First-principles data

With rev-vdW-DF2, we obtain for SnZrS2Te2 in Cm a formation enthalpy of -0.8 eV atom⁻¹.
With r2SCAN+rVV10, we obtain for CoPt5 in P4/mmm a formation enthalpy of -0.1 eV atom⁻¹.
Calculations on Rb3NaI8 in Cm with DFT-PBEsol yield a formation enthalpy of -1.2 eV atom⁻¹.
Calculations on KRbI2BrCl in P1 with PET-MAD-S 1.6 (machine-learned potential) yield a formation enthalpy of -1.5 eV atom⁻¹.